Calculated properties

r²SCAN+rVV10 gives wurtzite InP (space group P63mc, no. 186) an rms displacement of In along c at 298 K of 0.100 Å, an rms displacement of In perpendicular to c at 298 K of 0.101 Å, an rms displacement of P along c at 298 K of 0.092 Å and an rms displacement of P perpendicular to c at 298 K of 0.096 Å. DFT-r2SCAN predicts that wurtz-stannite Li2CdSiS4 has a √⟨u_a²⟩ of Si at 298 K of 0.094 Å, an rms displacement of Si along the b axis at 298 K of 0.098 Å, an rms displacement of Si along c at 298 K of 0.099 Å, a √⟨u_a²⟩ of S at 298 K of 0.112 Å, an rms displacement of S along the b axis at 298 K of 0.113 Å and an rms displacement of S along c at 298 K of 0.113 Å. r²SCAN+U gives K2Fe(SO4)2·2H2O (space group P-1) a √⟨u_a²⟩ of H at 298 K of 0.189 Å, an rms displacement of H along the b axis at 298 K of 0.212 Å, an rms displacement of H along c at 298 K of 0.184 Å, a √⟨u_a²⟩ of S at 298 K of 0.094 Å, an rms displacement of S along the b axis at 298 K of 0.113 Å and an rms displacement of S along c at 298 K of 0.120 Å. r²SCAN+U predicts that Ni5SnO4(BO3)2 (space group Pnma, no. 62) has a √⟨u_a²⟩ of Ni at 298 K of 0.064 Å, an rms displacement of Ni along the b axis at 298 K of 0.067 Å, an rms displacement of Ni along c at 298 K of 0.063 Å, a √⟨u_a²⟩ of Sn at 298 K of 0.052 Å, an rms displacement of Sn along the b axis at 298 K of 0.055 Å and an rms displacement of Sn along c at 298 K of 0.059 Å. r²SCAN+rVV10 predicts that Ba2Ag2ThSe5 (space group C2/m, no. 12) has a √⟨u_a²⟩ of Th at 298 K of 0.098 Å, an rms displacement of Th along the b axis at 298 K of 0.082 Å, an rms displacement of Th along c at 298 K of 0.099 Å, a √⟨u_a²⟩ of Se at 298 K of 0.113 Å, an rms displacement of Se along the b axis at 298 K of 0.104 Å and an rms displacement of Se along c at 298 K of 0.118 Å. r²SCAN+U predicts that Sr2BiNiO6 (space group I4/m, no. 87) has an rms displacement of Sr along c at 298 K of 0.089 Å, an rms displacement of Sr perpendicular to c at 298 K of 0.085 Å, an rms displacement of Bi along c at 298 K of 0.055 Å, an rms displacement of Bi perpendicular to c at 298 K of 0.059 Å, an rms displacement of Ni along c at 298 K of 0.073 Å and an rms displacement of Ni perpendicular to c at 298 K of 0.055 Å. DFT-r2SCAN predicts that Ca3Sn2O7 (space group Cmc21, no. 36) has a √⟨u_a²⟩ of O at 298 K of 0.084 Å, an rms displacement of O along the b axis at 298 K of 0.084 Å and an rms displacement of O along c at 298 K of 0.084 Å. r²SCAN+U predicts that Rb2Co(H2P2O7)2·2H2O (space group P-1, no. 2) has a √⟨u_a²⟩ of O at 298 K of 0.140 Å, an rms displacement of O along the b axis at 298 K of 0.150 Å and an rms displacement of O along c at 298 K of 0.132 Å. r²SCAN+rVV10 predicts that Ba2P7Cl (space group P21/m, no. 11) has a √⟨u_a²⟩ of Ba at 298 K of 0.118 Å, an rms displacement of Ba along the b axis at 298 K of 0.133 Å, an rms displacement of Ba along c at 298 K of 0.108 Å, a √⟨u_a²⟩ of P at 298 K of 0.118 Å, an rms displacement of P along the b axis at 298 K of 0.125 Å and an rms displacement of P along c at 298 K of 0.115 Å. DFT-r2SCAN gives Y2B3C2 (space group Cmmm, no. 65) a √⟨u_a²⟩ of Y at 298 K of 0.063 Å, an rms displacement of Y along the b axis at 298 K of 0.066 Å, an rms displacement of Y along c at 298 K of 0.064 Å, a √⟨u_a²⟩ of B at 298 K of 0.080 Å, an rms displacement of B along the b axis at 298 K of 0.061 Å and an rms displacement of B along c at 298 K of 0.084 Å. DFT-r2SCAN predicts that LiYW2O8 (space group P2/c, no. 13) has a √⟨u_a²⟩ of Li at 298 K of 0.120 Å, an rms displacement of Li along the b axis at 298 K of 0.189 Å, an rms displacement of Li along c at 298 K of 0.128 Å, a √⟨u_a²⟩ of Y at 298 K of 0.108 Å, an rms displacement of Y along the b axis at 298 K of 0.099 Å and an rms displacement of Y along c at 298 K of 0.088 Å. DFT-r2SCAN predicts that BaPr2In2O7 (space group P42/mnm, no. 136) has an rms displacement of Ba along c at 298 K of 0.087 Å, an rms displacement of Ba perpendicular to c at 298 K of 0.098 Å, an rms displacement of Pr along c at 298 K of 0.065 Å, an rms displacement of Pr perpendicular to c at 298 K of 0.071 Å, an rms displacement of In along c at 298 K of 0.071 Å and an rms displacement of In perpendicular to c at 298 K of 0.059 Å.